* tetragonal Ti2CrNiRh2Al2 (P-4m2, no. 115): DFT-r2SCAN reflectance at 450 nm 47 %, reflectance at 550 nm 50 %, reflectance at 633 nm 53 %, reflectance at 650 nm 53 %
* monoclinic CuCdAlS3 (Cm, no. 8): DFT-r2SCAN C46 -7.3 GPa
* monoclinic Sr3TiNb4O15 (Pc, no. 7): DFT-r2SCAN m_e* 1.20 m_e
* tetragonal Ba5Sb2O2 (P4/mmm, no. 123): r2SCAN+rVV10 energy offset between the first and second valence bands 0.00 eV